Simulation summary

According to r²SCAN+rVV10, a Cl atom (bonded to Al of the surface) of reacted BCl3 (split into BCl2 (on O) and Cl (on Al)) on non-crystalline Al₂O₃ carrying 7.2 fluorine atoms per nm² of surface (0.90 nm⁻² coverage) (remark: one small patch, and a learned potential made the glass; the surface is metastable, as it has a lower form; other products may be lower) has a Cl(adsorbate)-Al(surface) bond distance of 2.09 angstrom and a height h above the top non-H atom of the adsorbate-free slab of 0.2 angstrom.
According to r²SCAN+rVV10, a Cl atom (bonded to Al, and to Ir of the surface) of intact adsorbed AlMe2Cl on Ir(111) (clean surface) (0.98 nm⁻² coverage) (remark: partly dissociated, with a bond stretched by over 18%) has an interatomic distance between bonded Cl and Al atoms of 2.27 angstrom, a Cl(adsorbate)-Ir(surface) bond distance of 2.48 angstrom and a height h above the top non-H atom of the adsorbate-free slab of 2.5 angstrom.